Simulation summary

Formula	Space group	System	Theory	Result
VWS2Te2	#187	-	PBE+D3(BJ)	density of states within about 0.2 eV of the Fermi energy 0.385 states/eV per atom; electron spin polarization in an energy window around EF -35.28 %; largest local magnetic moment (spin contribution) 0.645 μ_B
Sc2InN3	#164	-	WC	calculated lowest direct band-gap energy E_dir 2.067 eV
ordered Sn0.5Si1.5GeC	#35	at 5 GPa	PW91	density of states within about 0.2 eV of the Fermi energy 0.195 states/eV per atom
In2GaAlN4	I-42m	-	PET-MAD-S 1.6 (machine-learned potential)	mean atomic volume 13.1 Å3/atom